Computed values

Calculations on Fe6Ge4HfSi2 (P6/mmm, #191) with r²SCAN yield a net magnetic moment μ of 0.00 μB per atom. With r²SCAN, we obtain for Ca2MgIr4Ge3 (P-4m2) an average Bader volume of Ca of 13.1 Å^3, an average Bader volume of Mg of 5.5 Å^3, an average Bader volume of Ir of 25.4 Å^3 and an average Bader volume of Ge of 16.0 Å^3. With r²SCAN, we obtain for CaCd3F12Rb4 (Im-3m, #229) a formation enthalpy of -2.96 eV atom⁻¹. With r²SCAN, we obtain for PdTiV (P4/nmm, #129) an ε″ (interband, 3 eV) of 21 and an ε″ (interband, 5 eV) of 11. Calculations on Au3Sr3Zn8 (C2/m, #12) with r²SCAN yield a ρ × λ (worst axis) of 22.1 ×10⁻¹⁶ Ω m². Calculations on N2PbTh2 (I4/mmm, #139) with r²SCAN yield a principal component of the electric field gradient at the lead site of -86.4 ×10²¹ V/m², a η_Q(Pb) of 0.00, a principal component of the electric field gradient at the thorium site of 22.4 ×10²¹ V/m², a η_Q(Th) of 0.00, a modulus of the thorium nuclear quadrupole coupling e²Qq/h of 1685 MHz and a max. NQR freq. (Th) of 505 MHz. With r²SCAN+rVV10, we obtain for ordered W0.75Mo0.25Se2 (P-6m2, #187) a C11 of 199 GPa, a C12 of 43.5 GPa, a C13 of 11.1 GPa, a C33 of 48.3 GPa and a C44 of 16.0 GPa. With r²SCAN, we obtain for AlLaPt2Ti (I-4m2, #119) a R(450 nm) of 53 %, a R(550 nm) of 53 %, a R(633 nm) of 53 % and a R(650 nm) of 52 %. Calculations on F6Ge2Mn (P2_1/c, #14) with r²SCAN+U yield a m_e* of 1.40 m₀. Calculations on Ca2ScWO6 (C2/m) with r²SCAN+U yield a size of the spin moment per tungsten atom with spin-orbit interaction included of 0.41 μB. Calculations on InMgO4V (P4_122, #91) with r²SCAN+U yield a bulk modulus B of 171 GPa. Calculations on SbSc5Zn2 (I4/mcm, #140) with r²SCAN yield a principal component of the electric field gradient at the zinc site of -4.36 ×10²¹ V/m², a η_Q(Zn) of 0.59, a modulus of the zinc nuclear quadrupole coupling e²Qq/h of 12.9 MHz, a max. NQR freq. (Zn) of 3.64 MHz, a principal component of the electric field gradient at the antimony site of -4.97 ×10²¹ V/m² and a η_Q(Sb) of 0.00. Calculations on CuO7Ra2Si2 (P-42_1m, #113) with r²SCAN yield a formation enthalpy of -2.74 eV atom⁻¹. Calculations on Ce2K3PuSe6 (C2/m, #12) with r²SCAN+rVV10 yield a Pu–Se nearest-neighbor distance of 2.95 angstrom, a Ce–Se nearest-neighbor distance of 2.99 angstrom and a K–Se nearest-neighbor distance of 3.30 angstrom. With r²SCAN, we obtain for Ca2MnPd4Ge3 (P-4m2) a net magnetic moment μ of 0.00 μB per atom. Calculations on Br6CaRe (R-3, #148) with r²SCAN+rVV10 shifted to the HSE06 gap yield a n_∞ of 2.15, a clamped-ion dielectric permittivity ε(∞) of 4.61, a n(589 nm) of 2.30, a long-wavelength Δn of 0.021, an optical anisotropy Δn (589 nm) of 0.046 and an optical absorption edge at 1 μm⁻¹ (direct transitions only) of 2.62 eV.